First-principles data

Within GGA-PBE, RbKLa2Te4 (C2/m) (+0.5% uniaxial strain along [001]) is found to have a maximum first-shell bond length around potassium of 3.656 Å and a ⟨ε<sub>⊥</sub>⟩ of -0.141 %.

KCu<sub>2</sub>TaSe<sub>4</sub> (Ama2) was studied in r²SCAN, where its maximum first-shell bond length around potassium equals 3.909 Å.

K2MgHfO4 (C2/m) (-1% uniaxial strain along [001]) was studied in GGA-PBEsol, where its maximum first-shell bond length around potassium equals 2.687 Å and its ⟨ε<sub>⊥</sub>⟩ equals 0.214 %.

Within GGA-PBE, RbKDy2S4 (C2/m) (-1% biaxial strain in the (001) plane) is found to have a maximum first-shell bond length around potassium of 3.272 Å and an out-of-plane strain normal to (001) of 0.527 %.

RbKS<sub>3</sub> (Cmc2<sub>1</sub>) (+1.5% axial strain in the [001] direction) was studied in GGA-PBEsol, where its maximum first-shell bond length around potassium equals 3.676 Å and its ⟨ε<sub>⊥</sub>⟩ equals -0.343 %.

Within GGA-PBE, K<sub>3</sub>GaSe<sub>3</sub> (P2<sub>1</sub>/c) (-1.5% biaxial strain parallel to (010)) is found to have a maximum first-shell bond length around potassium of 4.273 Å and an out-of-plane strain normal to (010) of 1.799 %.

KMnS<sub>2</sub> (C2/c) (+1.6% axial strain in the [100] direction) was studied in GGA-PBE, where its maximum first-shell bond length around potassium equals 3.540 Å and its ⟨ε<sub>⊥</sub>⟩ equals -0.433 %.

Within GGA-PBEsol, KRbFBr (Pmmm) (at 2 gigapascals) is found to have a maximum first-shell bond length around potassium of 3.704 Å and a volumetric change of -7.857 %.

KLaTi<sub>2</sub>O<sub>6</sub> (Amm2) was studied in GGA-PBEsol, where its maximum first-shell bond length around potassium equals 2.883 Å.

Within GGA-PBEsol, KY<sub>2</sub>CuS<sub>4</sub> (Cmcm) (+1% biaxial strain parallel to (001)) is found to have a maximum first-shell bond length around potassium of 3.214 Å and an out-of-plane strain normal to (001) of -0.620 %.

Within GGA-PBE, KBiHf<sub>2</sub>O<sub>6</sub> (Amm2) (+1.5% biaxial strain parallel to (001)) is found to have a maximum first-shell bond length around potassium of 3.608 Å and an out-of-plane strain normal to (001) of -1.218 %.

Within GGA-PBEsol, KNa<sub>2</sub>Cl<sub>3</sub> (Immm) (+3% axial strain in the [100] direction) is found to have a maximum first-shell bond length around potassium of 3.053 Å and a ⟨ε<sub>⊥</sub>⟩ of -0.846 %.

KAlSTe (Pmm2) was studied in r²SCAN, where its maximum first-shell bond length around potassium equals 3.376 Å.

KHg (P-1) (+3% biaxial strain parallel to (001)) was studied in GGA-PBEsol, where its maximum first-shell bond length around potassium equals 4.356 Å and its out-of-plane strain normal to (001) equals -2.285 %.

Within GGA-PBE, K<sub>5</sub>RbS<sub>6</sub> (Amm2) (-4.5% biaxial strain parallel to (100)) is found to have a maximum first-shell bond length around potassium of 3.311 Å and an out-of-plane strain normal to (100) of 4.445 %.

Within GGA-PBEsol, K2Si4O9 (P-1) (-1.6% uniaxial strain along [100]) is found to have a maximum first-shell bond length around potassium of 3.076 Å and a ⟨ε<sub>⊥</sub>⟩ of 0.121 %.

Within r²SCAN, KAlRu<sub>2</sub>O<sub>6</sub> (Imm2) (-0.5% biaxial strain parallel to (001)) is found to have a maximum first-shell bond length around potassium of 2.551 Å and an out-of-plane strain normal to (001) of 0.444 %.

Within GGA-PBEsol, K<sub>2</sub>TaNbO<sub>6</sub> (Pm) (-4.5% biaxial strain parallel to (001)) is found to have a maximum first-shell bond length around potassium of 3.285 Å and an out-of-plane strain normal to (001) of 14.16 %.

KScHf2O6 (Amm2) (at 2.5 GPa) was studied in GGA-PBE, where its maximum first-shell bond length around potassium equals 3.620 Å and its volumetric change equals -1.780 %.

Within GGA-PBE, KLaSn<sub>2</sub>O<sub>6</sub> (Amm2) (+1% biaxial strain parallel to (010)) is found to have a maximum first-shell bond length around potassium of 3.148 Å and an out-of-plane strain normal to (010) of -0.614 %.

Within LDA, K2Se3 (Cmc21) (-1% biaxial strain in the (010) plane) is found to have a maximum first-shell bond length around potassium of 3.656 Å and an out-of-plane strain normal to (010) of 0.890 %.

Within GGA-PBEsol, KScZr<sub>2</sub>O<sub>6</sub> (Amm2) (at 16 gigapascals) is found to have a maximum first-shell bond length around potassium of 3.481 Å and a volumetric change of -9.373 %.

K<sub>3</sub>Ca<sub>2</sub>SbO<sub>6</sub> (Fddd) was studied in GGA-PBEsol, where its maximum first-shell bond length around potassium equals 2.850 Å.

Within GGA-PBEsol, dipotassium trisulfide (Cmc2<sub>1</sub>) (-1.5% biaxial strain parallel to (001)) is found to have a maximum first-shell bond length around potassium of 3.564 Å and an out-of-plane strain normal to (001) of 1.313 %.